Calculated properties

| crystal | theory | remark | result |
|---|---|---|---|
| ZrMo₂(111)/Nd₂O₂S(0001) interface | r2SCAN+rVV10 | - | shortest nearest-neighbor distance across the interface 2.03 angstrom; interface dipole barrier 2.15 eV |
| WSi2N4 on BiBrTe | r2SCAN+rVV10 with HSE06 band edges | this method failed a lab check: barrier for holes | valence-band offset (BiBrTe minus WSi₂N₄) -0.193 eV |